DFT results

We ran BLYP on Co2AlGe2 in P-3m1, No. 164 and found that its E_form is -0.18 eV atom⁻¹.
We ran HSE06 on Ti3AlN4 in Pm-3m, No. 221 (remark: doubtful: it includes the strain energy of another functional's geometry) and found that its E_form is -1.63 eV atom⁻¹.
When ZrAl2Si in Cmcm, No. 63 is calculated with PBEsol, the E_form is -0.47 eV atom⁻¹.
When Au2InGaO4 in Pnnm, No. 58 is calculated with LDA, the E_form is -1.34 eV atom⁻¹.
We ran r2SCAN+rVV10 on MnCoP4 in P2/m, No. 10 (remark: doubtful: it includes the strain energy of another functional's geometry) and found that its E_form is -0.50 eV atom⁻¹.
When Zn5S2Se2Te in Imm2, No. 44 is calculated with LDA, the E_form is -0.70 eV atom⁻¹.
We ran r2SCAN+D3(BJ) on TiMo3S6Te2 in P3m1, No. 156 and found that its E_form is -0.91 eV atom⁻¹.
When Ti5WAu2 in P-4m2, No. 115 is calculated with PBEsol, the E_form is -0.33 eV atom⁻¹.
When Nb2W2MoC5 in P3m1, No. 156 is calculated with OFR2, the E_form is -0.26 eV atom⁻¹.
When Y3N2 in R-3m, No. 166 is calculated with HSE06+D3(BJ), the E_form is -1.56 eV atom⁻¹.
We ran LDA on Ti2Sn in P-62m, No. 189 and found that its E_form is -0.24 eV atom⁻¹.
When ScGa2AlSb4 in C2/m, No. 12 is calculated with PBEsol, the E_form is -0.15 eV atom⁻¹.
When Au2AgIn in I-4m2 is calculated with PBEsol, the E_form is -0.14 eV atom⁻¹.
When Ca2AlF8 in C2/m, No. 12 is calculated with PBEsol, the E_form is -3.39 eV atom⁻¹.
When Ba4Ag in Pm-3m is calculated with r²SCAN, the E_form is -0.07 eV atom⁻¹.
When AlGa3P3Sb in P3m1 is calculated with PET-MAD-S 1.6 (machine-learned potential), the E_form is -0.44 eV atom⁻¹.
We ran LDA on Zr2N in R-3m, No. 166 and found that its E_form is -1.49 eV atom⁻¹.
We ran RPA@r2SCAN on YPt2Li in I4/mmm, No. 139 and found that its E_form is -0.90 eV atom⁻¹.
We ran HSE06 on Al3BP4 in Pmm2 and found that its E_form is -0.52 eV atom⁻¹.
When SiSTe in P21/c is calculated with r2SCAN+rVV10, the E_form is -0.43 eV atom⁻¹.
When TaMoAu2 in Cmmm, No. 65 is calculated with r²SCAN, the E_form is 0.11 eV atom⁻¹.
When CaBi2SnO6 in R3, No. 146 is calculated with MACE-MPA-0 (machine-learned potential), the E_form is -1.88 eV atom⁻¹.
When Al5N2P3 in Imm2, No. 44 is calculated with r²SCAN, the E_form is -0.88 eV atom⁻¹.
When Sn2AlNbO6 in Pmm2, No. 25 is calculated with PBEsol (remark: doubtful: it relaxed to a cell whose proportions differ from the given one's by over 8%), the E_form is -2.21 eV atom⁻¹.